Calculated properties

When monoclinic Cu4Zn2Sn2SeS7 (#6) is calculated with r2SCAN0, the average volume per atom is 20.3 A^3/atom.

We ran rVV10 on monoclinic CS2 (#15) and found that its average volume per atom is 25.4 A^3/atom.

We ran rev-vdW-DF2 on monoclinic K2ThI2Br4 (#12) and found that its average volume per atom is 42.7 A^3/atom.

We ran PET-OMat-S (machine-learned potential) on CaMg2Ga2 (I4/mmm) and found that its average volume per atom is 23.0 A^3/atom.

We ran MACE-MPA-0 (machine-learned potential) on monoclinic MgPb2SnSe4 (#10) and found that its average volume per atom is 27.3 A^3/atom.

When In2Al2AsP3 (P3m1) is calculated with r2SCAN, the average volume per atom is 23.6 A^3/atom.

We ran MACE-MPA-0 (machine-learned potential) on Ba2EuCaMg2 (I4/mmm) (remark: not the ground state) and found that its average volume per atom is 41.8 A^3/atom.

We ran PBEsol on monoclinic Ca2Zn2SeS3 (#5) and found that its average volume per atom is 22.1 A^3/atom.